Calculated properties

Crystal & Case & Functional & Remark & Result \\
\hline
an O vacancy near the interface of SiO2 on the polar faces of 4H-SiC (model 3) & 1.9 Å into the amorphous SiO2 from interface 1, the Si face, (0001), of 4H-SiC against SiO2, total charge 0, reaction: Si-Si + H2 → Si-H + H-Si & HISS & one path at one site in one model; not checked against measurements & reverse barrier 2.94 eV \\
hydroxylated anatase-phase TiO2 (001), terminal OH site density 4.7 per nm² & reaction OH* + AcOH → OAc* + H2O (surface group's replacement), lateral cell area of 1.28 nm² & RPBE//r²SCAN+rVV10 & not checked against measurements; a higher saddle may lie on the way; the saddle covers only a later part of the step; the saddle covers only part of the step & reverse activation barrier measured from the adsorbed final state -0.12 eV \\
clean GaAs(001) with the c(4×4)β reconstruction & reaction NH3(g) → NH2* + H* (dissociative adsorption) at the two atoms of one dimer (bare As and bare As), middle dimer in its block, cell area 1.28 nm² & r²SCAN+rVV10 & this method missed its lab check on barriers; other bonds change too & reverse barrier 0.52 eV \\
clean m-HfO2(-111) & etch step *HfF + HF(g) → *HfF-F + H (on 1 O), where F is shared with Hf (HF splitting its H-F bond; once the site has reacted with 1 HF), A = 1.31 nm² per surface cell & r²SCAN+rVV10 & not checked against measurements; a higher saddle may lie on the way; the saddle covers only a later part of the step; the saddle covers only part of the step & reverse barrier 0.05 eV \\
bare α-Al2O3(1-102) & etch step *AlF2 + HF(g) → *AlF2-F + H (on 1 O), where F is shared with Al (HF splitting its H-F bond; once the site has reacted with 2 HF), 1.22 nm² cell & rev-vdW-DF2//r²SCAN+rVV10 & not checked against measurements; a barrierless path may exist; a higher saddle may lie on the way; the saddle covers only a later part of the step; the saddle covers only part of the step & reverse barrier 0.08 eV \\
threefold-coordinated Si atom bonded to two Si and one O, close to the interface of HfO2/SiO2 on Si(001) & 0.6 Å into the Si from interface 1, the upper (001) face of Si against SiO2, total charge +1, reaction: Si-H → bare Si + H in a nearby bond & DFT-r2SCAN & one path at one site in one model; the products have a lower arrangement; the same calculation in HSE06 missed its lab check & reverse barrier 0.55 eV \\
(10-10)-oriented GaN with one Ga–NH2 bond per surface Ga and one N–H bond per surface N & etch step *NH + HBr(g) → Br (held as an anion, near the surface but with no covalent bond to it) + *NH-H (HBr splitting its H-Br bond), 0.99 nm² slab model & rev-vdW-DF2//r²SCAN+rVV10 & not checked against measurements; a barrierless path may exist; a higher saddle may lie on the way; a lower path may exist; the saddle covers only a later part of the step; the saddle covers only part of the step; the saddle may be that of another motion & Ea,rev (from an intermediate) 2.15 eV \\
W(110) with 0.9 F per nm² on its terrace & etch step *WF5 + *F → WF6(g) (the W is an adatom, and takes F from the terrace), 1.13 nm² cell & r²SCAN+rVV10 & not checked against measurements; a higher saddle may lie on the way; its electronic state is in doubt; the path was followed in a higher electronic state; the saddle may be that of another motion & reverse reaction barrier with the products still adsorbed 0.39 eV \\
H-passivated AlN(0001), except at the reaction site & reaction Ga(C2H5)3(g) + NH2* → NH(Ga(C2H5)2)* + C2H6(g) (exchange with a surface group; the two bonds swap partners) at a surface Al atom, three-quarters of the surface atoms H-terminated, an adjacent Al among them, A = 1.00 nm² per cell & RPBE//r²SCAN+rVV10 & not checked against measurements; a higher saddle may lie on the way; a lower path may exist; the saddle covers only a later part of the step; the saddle covers only part of the step; the saddle may be that of another motion; the surface rearranged as it relaxed & Ea,rev (from an intermediate) 1.17 eV \\
regular Hf–O bond near the a-HfO2/a-SiO2 interface (model 2) & 0.9 Å into the amorphous HfO2 from interface 1, total charge 0, reaction: among the atoms of Hf-O + H2, a step that breaks Hf-O and H-H and forms Hf-O, Hf-H, Hf-O and O-H & HISS & one path at one site in one model; a more direct path may be much lower; may include a change elsewhere in the stack; the end differs between HSE06 and r2SCAN; not checked against measurements & reverse barrier 0.55 eV \\
clean Ge(001)-2x1 & reaction InCl3(g) → InCl2* + Cl* (dissociative adsorption; the two halves go to neighbouring atoms of two dimers in one row) at whichever two nearby dimer atoms give the lowest path (bare Ge and bare Ge), lateral cell area of 2.56 nm² & HSE06-D3(BJ)//r²SCAN+rVV10 & r2SCAN+rVV10 missed its lab check on barriers; a lower path may exist; a state with two lone dangling bonds may have a lower, spin-polarized form; other bonds change too; the saddle may be that of another motion & reverse barrier 0.50 eV \\
Ge2O≡Si• center near the interface of HfO2/SiO2 with Si0.75Ge0.25(001) coherently strained to Si & 0.4 Å into the Si0.75Ge0.25 from interface 4, the lower (001) face of Si0.75Ge0.25 against SiO2, total charge 0, reaction: Si• + HF → Si-F + H & LC-ωPBE & one path at one site in one model; the released atom ends up bonded, not free; an end point may not be fully relaxed; more than one step, with one saddle converged; not checked against measurements & reverse barrier 2.80 eV \\
regular germanium-germanium bond near the interface of GeO2 with (001) germanium (structural model 2) & 0.0 Å into the Ge from interface 1, total charge 0, reaction: Ge-Ge + HF → Ge-F + H-Ge & HISS & one path at one site in one model; may include a change elsewhere in the stack; the products have a lower arrangement; not checked against measurements & reverse barrier 1.31 eV; energy of the final state relative to the initial state 0.78 eV \\
Si(110), with one H on each top Si atom & etch step (*Si)Si(OH)3 + HF(g) → *SiH + SiF(OH)3(g) (HF breaking the last Si-Si back bond; once the site has reacted with 2 H2O), 1.25 nm² cell & r²SCAN+rVV10 & this method missed its lab check on barriers; may include the relief of strain in an etched pit & E(TS) − E(adsorbed products) 4.29 eV \\
a Ga dangling bond (backed by three N) near the interface of HfO2 on GaN(0001) & 0.7 Å into the GaN from interface 1, the Ga face, (0001), of GaN against HfO2, total charge 0, reaction: Ga• + H2O → Ga-OH + H & DFT-HSE06 & one path at one site in one model; the end was held apart, and is no minimum; the released atom ends up bonded, not free; a doubtful saddle; no saddle lies above both ends; the climb out of an intermediate well exceeds this barrier; more than one step, with one saddle converged; not checked against measurements & reverse barrier 0.00 eV \\
(101) surface of α-cristobalite SiO2 with 4.9 Q³ silanols per nm² & reaction O-H* + BCl3 + NH3 → O-BCl2* + NH3·HCl (first ligand exchange), lateral cell size 1.63 nm² & r²SCAN+rVV10 & this method missed its lab check on barriers; a higher saddle may lie on the way; the saddle covers only a later part of the step; the saddle covers only part of the step & E(TS) − E(adsorbed products) 0.01 eV \\
β-Si3N4(0001) with 6.0 × 10^14 cm⁻² NH2 and 6.0 × 10^14 cm⁻² NH & etch step (*N)SiF3 + HF(g) → *NH + SiF4(g) (HF breaking the last Si-N back bond; once the site has reacted with 2 HF; the site also has a dative bond), A = 1.50 nm² per surface cell & RPBE//r²SCAN+rVV10 & r2SCAN+rVV10 missed its lab check on barriers; a higher saddle may lie on the way; other bonds change too; the by-product is still bonded; the reference surface relaxed to a lower form; the saddle covers only a later part of the step; the saddle covers only part of the step & reverse reaction barrier with the products still adsorbed 1.58 eV \\
bare GaP(110) & etch step *Ga + *PH2 + HBr(g) → *Ga-Br + PH3(g) (HBr turning PH2 into PH3; once the site has reacted with 2 HBr), 1.25 nm² cell & HSE06-D3(BJ)//r²SCAN+rVV10 & not checked against measurements; a higher saddle may lie on the way; the saddle covers only a later part of the step; the saddle covers only part of the step & reverse reaction barrier with the products still adsorbed 0.73 eV \\
V_O near the SiO2/relaxed Si0.25Ge0.75(001) interface & 1.4 Å into the amorphous SiO2 from interface 1, total charge 0, reaction: Si-Si + H2 → Si-H + H-Si & DFT-r2SCAN & one path at one site in one model; the products have a lower arrangement; not checked against measurements & reverse barrier 1.80 eV \\
NH2/OH/NH-terminated a-Si2N2O (1.7, 3.4 and 3.4 groups/nm², respectively) & etch step (*N)(*O)2Si(NH2) + HF(g) + NH3(g) → (*N)(*O)SiF(NH2) + *OH + NH3(g) (HF breaking the Si-O back bond, with NH3 as the proton's relay), Si site, starting coordination 2 O (1.63, 1.64 Å) + 2 N (1.71, 1.72 Å), rupture of the 1.63 Å bond, lateral cell area 1.18 nm² & rev-vdW-DF2//r²SCAN+rVV10 & r2SCAN+rVV10 missed its lab check on barriers; a higher saddle may lie on the way; its edge-sharing tetrahedra may be unusually reactive; one patch of a glass that a learned potential made; one site of one small amorphous model; the saddle covers only a later part of the step; the saddle covers only part of the step; the surface is metastable, as it has a lower form & E(TS) − E(adsorbed products) 0.62 eV \\
near-interface O dangling bond back-bonded to two Al for amorphous Al2O3 on monolayer MoS2 & 1.7 Å into the amorphous Al2O3 from interface 1, total charge 0, reaction: O-H + H′2 → O-H′ + HH′ & HSE06+D3(BJ) & one path at one site in one model; an end point may not be fully relaxed; not checked against measurements & reverse barrier 1.14 eV \\
near-interface Al-O bond (regular, non-defective) in the Al2O3/Si(001) stack & 1.8 Å into the amorphous Al2O3 from interface 1, the upper (001) face of Si against Al2O3, total charge 0, reaction: Al-O + H2O → Al-OH + H-O & DFT-HSE06 & one path at one site in one model; an end point may not be fully relaxed; more than one step, with one saddle converged; not checked against measurements & reverse barrier 0.82 eV \\
fivefold-coordinated site on ScF3(100) & ligand transfer F* + HI → I* + HF, which hands I to a top Sc atom (originally bonded to 5 F), A = 1.62 nm² per surface cell & ωB97M-V//r²SCAN+rVV10 & r2SCAN+rVV10 missed its lab check on barriers; a barrierless path may exist; a higher saddle may lie on the way; the saddle covers only a later part of the step; the saddle covers only part of the step; the saddle may be that of another motion & reverse reaction barrier with the products still adsorbed 0.02 eV \\
Ge dangling-bond defect of the Ge_2O≡Ge type near the interface of Al2O3 on Ge(001) & 0.3 Å into the Ge from interface 2, the lower (001) face of Ge against Al2O3, total charge 0, reaction: Ge-H → bare Ge + H on a nearby anion & DFT-HSE06 & one path at one site in one model; the products have a lower arrangement; not checked against measurements & reverse barrier 0.44 eV; energy of the final state relative to the initial state 0.02 eV \\